DFT results

VNi4Si [Pmn21] | r²SCAN | density: 7.98 g cm⁻³ | cohesion energy: 4.99 eV atom⁻¹ | total density of states (TDOS) at E$_F$: 0.728 per eV per atom
orthorhombic KSbTeO$_6$ [Imma, no. 74] | r²SCAN | density: 4.88 g cm⁻³ | signed distance to the hull of all other phases (positive above): -79 meV atom⁻¹ | cohesion energy: 4.02 eV atom⁻¹
rhombohedral Cs$_3$Au$_3$As$_2$ [R$\bar{3}$m, no. 166] | GGA-PBE | density: 6.67 g cm⁻³ | signed distance to the hull of all other phases (positive above): -129 meV atom⁻¹ | cohesion energy: 2.67 eV atom⁻¹
tetragonal BaNi$_3$P [I4mm, no. 107] | r²SCAN+rVV10 | density: 7.15 g cm⁻³ | signed distance to the hull of all other phases (positive above): 300 meV atom⁻¹ | cohesion energy: 4.42 eV atom⁻¹ | total density of states (TDOS) at E$_F$: 0.62 per eV per atom
trigonal Cs$_2$VMoF$_6$ [P$\bar{3}$m1, no. 164] | r²SCAN+U | density: 4.54 g cm⁻³ | signed distance to the hull of all other phases (positive above): 261 meV atom⁻¹
hexagonal KAgS [P6$_3$/mmc, no. 194] | r²SCAN+rVV10 | density: 4.11 g cm⁻³ | signed distance to the hull of all other phases (positive above): -19 meV atom⁻¹ | cohesion energy: 3.18 eV atom⁻¹
orthorhombic ZrTi$_2$TaB$_6$ [Amm2, no. 38] | r²SCAN | density: 7.18 g cm⁻³ | signed distance to the hull of all other phases (positive above): 30 meV atom⁻¹ | cohesion energy: 7.00 eV atom⁻¹ | total density of states (TDOS) at E$_F$: 0.19 per eV per atom
tetragonal NbCo$_2$Si$_2$ [I4/mmm, no. 139] | r²SCAN | density: 7.05 g cm⁻³ | cohesion energy: 5.53 eV atom⁻¹ | total density of states (TDOS) at E$_F$: 0.43 per eV per atom
rhombohedral potassium metaniobate | r²SCAN | density: 4.59 g cm⁻³ | cohesion energy: 5.94 eV atom⁻¹ [observed: KNbO3 (orthorhombic, Amm2): density = 4.621 g/cm³ (single crystal)]
cubic Hf$_3$Rh$_4$Sn$_4$ [P$\bar{4}$3m, no. 215] | r²SCAN | density: 9.63 g cm⁻³ | cohesion energy: 5.42 eV atom⁻¹ | total density of states (TDOS) at E$_F$: 0.763 per eV per atom
Si6C8N3F15 [P3] | r²SCAN+rVV10 | density: 2.48 g cm⁻³ | signed distance to the hull of all other phases (positive above): 46 meV atom⁻¹ | cohesion energy: 5.87 eV atom⁻¹
tetragonal MnPt$_5$As [P4/mmm, no. 123] | r²SCAN | density: 16.59 g cm⁻³ | signed distance to the hull of all other phases (positive above): -9 meV atom⁻¹ | cohesion energy: 5.36 eV atom⁻¹ | total density of states (TDOS) at E$_F$: 0.40 per eV per atom